DFT results

Calculations on interstitial O at the Σ5 (310)[001] symmetric tilt grain boundary in diamond-cubic Si (charge state 0, one solute atom per 0.94 nm²) with r²SCAN + an RPA correction (remark: not checked against measurements; the RPA isn't converged) yield a segregation energy at the most stable site, relative to an interstitial site in bulk Si (negative = favorable segregation) of -0.61 eV.